According to r2SCAN+U, Ba2NiRuO6 (barium nickel ruthenium oxide) [R-3m, no. 166] has a mean phonon frequency ⟨ω⟩ for Ba atoms of 94 1/cm, a mean phonon frequency ⟨ω⟩ for Ni atoms of 221 1/cm, a mean phonon frequency ⟨ω⟩ for Ru atoms of 258 1/cm and a mean phonon frequency ⟨ω⟩ for O atoms of 366 1/cm. According to r2SCAN+rVV10, Au2BaSiTe4 [I222, no. 23] has a DOS-weighted average phonon frequency ω_av of 117 1/cm, an equivalent Debye temperature for the first phonon frequency moment of 224 K, a width of the largest phonon bandgap of 152 1/cm, an energy of zero-point lattice vibrations of 21.7 meV/atom and a specific heat at constant volume at 298 K of 0.179 J/(g K). According to r2SCAN+rVV10, Fr2AgCmCl6 [Fm-3m, no. 225] has a mean phonon frequency ⟨ω⟩ for Fr atoms of 37 1/cm, a mean phonon frequency ⟨ω⟩ for Ag atoms of 75 1/cm, a mean vibrational frequency of the curium atoms of 87 1/cm and a mean phonon frequency ⟨ω⟩ for Cl atoms of 134 1/cm. At the r2SCAN level, GeO4PbSr [P2_12_12_1, no. 19] shows a mean phonon frequency ⟨ω⟩ for Sr atoms of 138 1/cm, a mean phonon frequency ⟨ω⟩ for Pb atoms of 84 1/cm, a mean phonon frequency ⟨ω⟩ for Ge atoms of 296 1/cm and a mean phonon frequency ⟨ω⟩ for O atoms of 404 1/cm. At the r2SCAN+rVV10 level, AuAsSe [Cm] shows a mean phonon frequency ⟨ω⟩ for Au atoms of 100 1/cm, a mean phonon frequency ⟨ω⟩ for As atoms of 165 1/cm and a mean phonon frequency ⟨ω⟩ for Se atoms of 151 1/cm. According to r2SCAN+rVV10, CrSe4Te2W2 [Pc, no. 7] has a DOS-weighted average phonon frequency ω_av of 171 1/cm, an equivalent Debye temperature for the first phonon frequency moment of 328 K, a width of the largest phonon bandgap of 23 1/cm, an energy of zero-point lattice vibrations of 31.8 meV/atom and a specific heat at constant volume at 298 K of 0.212 J/(g K). According to r2SCAN+U, CaFeO6Te [P-31c, no. 163] (remark: Force constants that were fitted to randomly displaced supercells do give a clearly imaginary mode, which these waves may have missed) has a mean phonon frequency ⟨ω⟩ for Ca atoms of 194 1/cm, a mean phonon frequency ⟨ω⟩ for Fe atoms of 301 1/cm, a mean phonon frequency ⟨ω⟩ for Te atoms of 240 1/cm and a mean phonon frequency ⟨ω⟩ for O atoms of 447 1/cm. According to r2SCAN, Ca4IrO6 (calcium iridium oxide) [R-3c, no. 167] has a DOS-weighted average phonon frequency ω_av of 306 1/cm, an equivalent Debye temperature for the first phonon frequency moment of 587 K, a width of the largest phonon bandgap of 12 1/cm, an energy of zero-point lattice vibrations of 56.9 meV/atom and a specific heat at constant volume at 298 K of 0.501 J/(g K). At the r2SCAN level, SnSi2As4 [P-42m] shows a DOS-weighted average phonon frequency ω_av of 199 1/cm, an equivalent Debye temperature for the first phonon frequency moment of 382 K, a width of the largest phonon bandgap of 51 1/cm, an energy of zero-point lattice vibrations of 37.0 meV/atom and a specific heat at constant volume at 298 K of 0.335 J/(g K). At the r2SCAN level, CaLaMgAl2Si3O12(OH) [P21/m] shows a mean phonon frequency ⟨ω⟩ for O atoms of 506 1/cm. At the r2SCAN+rVV10 level, B2BaS4 [R-3c, no. 167] shows a mean phonon frequency ⟨ω⟩ for Ba atoms of 75 1/cm, a mean phonon frequency ⟨ω⟩ for B atoms of 648 1/cm and a mean phonon frequency ⟨ω⟩ for S atoms of 255 1/cm. According to r2SCAN, Rb2ThSi3O9 [P63/m] has a mean phonon frequency ⟨ω⟩ for Rb atoms of 68 1/cm, a mean phonon frequency ⟨ω⟩ for Th atoms of 127 1/cm, a mean phonon frequency ⟨ω⟩ for Si atoms of 592 1/cm and a mean phonon frequency ⟨ω⟩ for O atoms of 469 1/cm. According to r2SCAN+rVV10, BN [P-6m2, no. 187] has a mean phonon frequency ⟨ω⟩ for B atoms of 908 1/cm and a mean phonon frequency ⟨ω⟩ for N atoms of 774 1/cm. At the r2SCAN level, AlHf2N MAX phase shows a mean phonon frequency ⟨ω⟩ for Hf atoms of 145 1/cm, a mean phonon frequency ⟨ω⟩ for Al atoms of 236 1/cm and a mean phonon frequency ⟨ω⟩ for N atoms of 511 1/cm. According to r2SCAN+rVV10, ordered BaAgSb0.5P0.5 [P-6m2, no. 187] has a mean phonon frequency ⟨ω⟩ for Ba atoms of 84 1/cm, a mean phonon frequency ⟨ω⟩ for Ag atoms of 90 1/cm, a mean phonon frequency ⟨ω⟩ for Sb atoms of 114 1/cm and a mean phonon frequency ⟨ω⟩ for P atoms of 179 1/cm. According to r2SCAN, YIrGe2 [Immm] has a mean phonon frequency ⟨ω⟩ for Y atoms of 134 1/cm, a mean phonon frequency ⟨ω⟩ for Ir atoms of 127 1/cm and a mean phonon frequency ⟨ω⟩ for Ge atoms of 180 1/cm.